Calculations on Pd2Ge in P4/nmm with r2SCAN yield a unit-cell parameter a of 3.804 Å, a c lattice constant of 6.415 Å, a calculated density of 10.21 g/cm^3, an average nearest-neighbour interatomic distance of 2.445 Å and a mean bond length at the Ge site for 9-fold coordination of 2.623 Å. As measured, Pd2Ge (Fe2P type, P-62m) has a density of 10.69 g/cm³ (X-ray density). With MACE-MPA-0 (machine-learned potential), we obtain for CrMo3Ru2 in R-3m a B_0 of 267 GPa.